Calculated properties

[GGA-PBEsol] SnGeO4 [Cmmm], (100) surface, 12.9 Å film: surface energy = 1.16 J m⁻²
[LDA] lithium metahafnate (Li2HfO3) [C2/m], (100) surface, 18.7 Å film: conduction band minimum below the vacuum level = 2.14 eV
[r²SCAN] NiFe [Pmmn], (100) surface, 7.5 Å film: electron work function = 4.10 eV
[GGA-PBEsol] W3MoB8 [P3m1], neutral Mo vacancy defect (Vac_Mo), 48-atom cell: near-Fermi-level density of states (DOS, window half-width ≈ 0.4 eV) = 0.268 states/eV per atom
[GGA-PBEsol] cerous oxide (Ce2O3) [P-3m1] (remark: doubtful): near-Fermi-level density of states (DOS, window half-width ≈ 0.2 eV) = 1.646 states/eV per atom
[MACE-MPA-0 (machine-learned potential)] Nb2AsPO10 [P-4m2]: heat of formation = -2.31 eV per atom
[r²SCAN] PtNiSi2 [Pmc21]: heat of formation = -0.58 eV per atom
[GGA-PBE] HfSnO4 [P2_12_12]: volume = 12.4 Å3/atom